First-principles data

Compound, Space group, Theory, Electron band mass [m_e]
FrMnP, P4/nmm, r2SCAN+rVV10, 0.35
CsAtBr4, No. 15, r2SCAN+rVV10, 2.20
C5H10N2O, No. 9, r2SCAN+rVV10, 3.40
Ac2TeSF2, No. 164, r2SCAN meta-GGA, 0.38
C12H15NO6, No. 4, r2SCAN+rVV10, 38.00
YAgS2, No. 62, r2SCAN meta-GGA, 0.57
SiTeS, No. 14, r2SCAN+rVV10, 0.70
ZnSbF5, No. 15, r2SCAN meta-GGA, 5.10
RbCuCdO2, P2/c, r2SCAN meta-GGA, 0.92
Mg2FeTaO6, No. 146, r2SCAN+U, 42.00
C16H28N2O5S, P1, r2SCAN+rVV10, 5.90
Cs2Bi2Ga2O7, No. 164, r2SCAN meta-GGA, 0.88
LiTlTiF6, No. 149, r2SCAN meta-GGA, 47.00
Y2NiF8, No. 12, r2SCAN+U, 11.00
LiSnF5, No. 15, r2SCAN meta-GGA, 0.83
Zn3MnS4, No. 215, r2SCAN meta-GGA, 0.28
Li3Fe2TiO6, No. 2, r2SCAN+U, 7.60
NaAg5F6, C2/m, r2SCAN meta-GGA, 0.49
InOF, Fddd, r2SCAN meta-GGA, 0.27
Pb2MnO2Cl2, C2/m, r2SCAN+U+rVV10, 0.48
RbAgNiF6, P312, r2SCAN+U, 12.00
C4H7N3O, No. 14, r2SCAN+rVV10, 2.50
Sr5FeMo4O15, P1, r2SCAN+U, 2.70
C2H14Mn2N2O10P2, P1, r2SCAN+U+rVV10, 0.73
C15H15NO4S, No. 2, r2SCAN+rVV10, 11.00
CsMgAsO4, No. 148, r2SCAN meta-GGA, 0.46
K5PaO5, C2/m, r2SCAN meta-GGA, 0.87
Ca2Ga2O2Se3, No. 164, r2SCAN+rVV10, 0.20
LiBrO3, P21, r2SCAN+rVV10, 5.40
Ac3O4I, No. 123, r2SCAN meta-GGA, 0.39
Ba3Ti2S7, Cmmm, r2SCAN+rVV10, 0.24
PaIBr3, No. 12, r2SCAN+rVV10, 13.00